1. tetragonal Ge$_2$Mn$_2$Y in I4/mmm, no. 139: DFT-r2SCAN ΔE for the lowest-energy site swap of two unlike atoms 2.39 eV
2. GePN3 in P21: DFT-HSE06 ΔE$_f$ -0.21 eV atom⁻¹
3. YRhZn2 in Cmcm, (010) surface: DFT-r2SCAN r2SCAN E$_{ads}$(N$_2$, molecular) -0.50 eV
4. orthorhombic CuGePSe in Pca2$_1$, no. 29: r2SCAN+rVV10 net spin moment 0.00 μ_B/atom
5. low-temperature clinopyroxene LiO$_6$Si$_2$V, (110) face: r2SCAN+U energy change upon H$_2$O adsorption on a metal or metalloid ion -1.11 eV, energy change upon NH$_3$ adsorption on a metal or metalloid ion -1.26 eV, adsorption energy difference (H$_2$O minus NH$_3$) at a metal or metalloid cation site 0.15 eV
6. monoclinic N$_{24}$Si$_{17}$V in Pm, no. 6: DFT-r2SCAN density ρ 3.24 g/cm³, energy above the convex hull of competing phases 33 meV per atom, E$_{coh}$ 5.98 eV atom⁻¹
7. orthorhombic In$_2$SnTe in Cmcm, no. 63: r2SCAN+rVV10 volume per atom 29.0 Å³ per atom
8. monoclinic Cd$_{11}$CrHg$_{12}$O$_{24}$ in C2/m, no. 12: r2SCANh theoretical band-gap energy 0.00 eV
9. triclinic Bi$_8$Ga$_{16}$S$_{31}$W in P1, no. 1: r2SCANh volume per atom 24.6 Å³ per atom
10. hexagonal Ag$_3$BaTe$_3$ in P6$_3$/m, no. 176: DFT-r2SCAN shear modulus 7 GPa, modulus of elasticity in tension 19 GPa
11. rhombohedral Co$_2$Fe$_3$Ga$_3$ in R3m, no. 160: DFT-r2SCAN ΔE$_f$ -0.07 eV atom⁻¹
12. orthorhombic AlCZr$_3$ in Cmcm, no. 63, (010) face, slab: large: the study of adsorption in BEEF-vdW (on RPBE's structures) standard deviation σ$_{BEEF}$ of the binding energy of adsorbed N$_2$ 0.48 eV